DFT results

According to r2SCAN, hexagonal TaB2 has a density of 12.30 g/cm³, an energy above competing phases of 65 meV/atom, a cohesive energy of 7.46 eV/atom and a states at Fermi level of 0.31 per eV per atom. Experimentally, it has a density of 12.58 g/cm³ and a cohesive energy of 7.37 eV per atom (hexagonal, atomization energy from thermochemical data at 298 K). According to r2SCAN, CaMg9Au2 (I41/amd) has a density of 4.07 g/cm³, an energy above competing phases of 39 meV/atom, a cohesive energy of 2.31 eV/atom and a states at Fermi level of 0.44 per eV per atom. At the r2SCAN level, NdCu9Sn4 (I4/mcm) shows a density of 8.76 g/cm³, an energy above competing phases of 0 meV/atom and a states at Fermi level of 0.22 per eV per atom. According to HSEsol, Ag8In8Te7Se8Br (C2) has a density of 5.85 g/cm³ and an energy above competing phases of 54 meV/atom. According to r²SCAN+rVV10, Y6PdTe2 (Pnma) has a density of 5.86 g/cm³, an energy above competing phases of 2 meV/atom, a cohesive energy of 4.88 eV/atom and a states at Fermi level of 0.64 per eV per atom. According to r²SCAN+rVV10, Zn3In2Te6 (C2) has a density of 5.70 g/cm³, an energy above competing phases of 10 meV/atom and a cohesive energy of 2.79 eV/atom. At the r²SCAN+rVV10 level, HgCd2Te2S (Imm2) shows a density of 6.31 g/cm³ and a cohesive energy of 2.33 eV/atom. According to r2SCAN, Ti8BN7 (Fm-3m) (without spin polarization) has a density of 5.27 g/cm³, a cohesive energy of 6.61 eV/atom and a states at Fermi level of 0.334 per eV per atom. At the r2SCAN level, Sc2Ni3Ge4 (Cmce) shows a density of 7.00 g/cm³, an energy above competing phases of 40 meV/atom, a cohesive energy of 4.77 eV/atom and a states at Fermi level of 0.52 per eV per atom. At the r2SCAN level, La2CuSb4 (P-4m2) shows a density of 7.01 g/cm³, an energy above competing phases of 7 meV/atom, a cohesive energy of 4.05 eV/atom and a states at Fermi level of 0.36 per eV per atom. At the PBEsol level, Ta2AlC MAX phase shows a density of 11.79 g/cm³, an energy above competing phases of -11 meV/atom and a states at Fermi level of 0.35 per eV per atom. As measured, it has a density of 11.82 g/cm³. At the r²SCAN+rVV10 level, InTe (P6_3/mmc) shows a density of 5.58 g/cm³, an energy above competing phases of -40 meV/atom and a cohesive energy of 2.99 eV/atom. As measured, InTe (tetragonal, I4/mcm) has a density of 6.29 g/cm³. According to r2SCAN, LuTiSi (P4/nmm) has a density of 7.14 g/cm³, an energy above competing phases of -30 meV/atom, a cohesive energy of 5.29 eV/atom and a states at Fermi level of 0.44 per eV per atom. According to r²SCANh, NiAu8Sc7S16 (C2/m) has a density of 5.76 g/cm³ and an energy above competing phases of 50 meV/atom. According to r²SCAN+rVV10, Ba2LaAg5Se6 (C2/m) has a density of 6.52 g/cm³, an energy above competing phases of -9 meV/atom and a cohesive energy of 4.12 eV/atom. According to r2SCAN, Ho2CoC (Immm) has a density of 8.34 g/cm³ and a states at Fermi level of 0.61 per eV per atom. According to r2SCAN, LaMnSbO6 (P312) has a density of 5.75 g/cm³, an energy above competing phases of -39 meV/atom and a cohesive energy of 5.40 eV/atom. At the r2SCAN level, Ag2SiO3 (P2_12_12_1) shows a density of 6.01 g/cm³, an energy above competing phases of 13 meV/atom and a cohesive energy of 4.73 eV/atom. Experimentally, it has a density of 6070 kg/m³ (orthorhombic). According to B3LYP, ScIn7Ga24O48 (Cm) has a density of 5.62 g/cm³ and an energy above competing phases of 91 meV/atom. According to r2SCAN, MgCu2Ga3 (P4mm) has a density of 6.28 g/cm³, an energy above competing phases of 90 meV/atom, a cohesive energy of 3.08 eV/atom and a states at Fermi level of 0.32 per eV per atom. At the r2SCAN level, La3Mg4Si4 (Immm) shows a density of 4.01 g/cm³, an energy above competing phases of 41 meV/atom, a cohesive energy of 3.92 eV/atom and a states at Fermi level of 0.47 per eV per atom. At the r²SCAN+rVV10 level, Ag16Zn8FeSn7Te8S24 (Cm) shows a density of 5.29 g/cm³, an energy above competing phases of 90 meV/atom, a cohesive energy of 3.31 eV/atom and a states at Fermi level of 0.16 per eV per atom. At the r²SCAN+rVV10 level, BaPd3Cu2 (P6/mmm) shows a density of 9.05 g/cm³, an energy above competing phases of 12 meV/atom, a cohesive energy of 4.34 eV/atom and a states at Fermi level of 0.31 per eV per atom. According to r²SCAN+U, Co5Fe3(PO4)6 (P-1) has a density of 4.18 g/cm³ and an energy above competing phases of 26 meV/atom. At the r²SCAN+U level, Cu16Cd7PdO32 (I-4) shows a density of 6.78 g/cm³, an energy above competing phases of 43 meV/atom and a states at Fermi level of 0.15 per eV per atom. At the r2SCAN level, Ag2HgGeTe2S2 (Fmm2) (without spin polarization) shows a density of 6.06 g/cm³, a cohesive energy of 2.74 eV/atom and a states at Fermi level of 0.007 per eV per atom. According to r²SCAN+U, Cs2CoSiO4 (Cmc2_1) has a density of 4.66 g/cm³ and an energy above competing phases of -28 meV/atom. According to r2SCAN, AgCdGaTe3 (Cm) has a density of 5.78 g/cm³, an energy above competing phases of 21 meV/atom and a cohesive energy of 2.66 eV/atom. At the r2SCAN level, Mg2AgAl (Cmcm) shows a density of 4.05 g/cm³, an energy above competing phases of 15 meV/atom, a cohesive energy of 2.59 eV/atom and a states at Fermi level of 0.27 per eV per atom. At the r2SCAN level, Zr2NiGa3 (P2/m) shows a density of 7.51 g/cm³, a cohesive energy of 4.70 eV/atom and a states at Fermi level of 0.597 per eV per atom. At the r2SCAN level, Na3Mg4InSi8O22F2 (P1) shows a density of 3.25 g/cm³, an energy above competing phases of -10 meV/atom and a cohesive energy of 5.81 eV/atom. According to r2SCAN, Ba2MoO4 (I4/mmm) has a density of 6.57 g/cm³, an energy above competing phases of -9 meV/atom, a cohesive energy of 5.71 eV/atom and a states at Fermi level of 0.19 per eV per atom.